Simulation summary

[HSEsol] rutile VO2 (P42/mnm): D(E) averaged from about 0.4 eV below to about 0.4 eV above EF = 0.043 states/eV per atom, spin polarization near the Fermi level = 99.75 %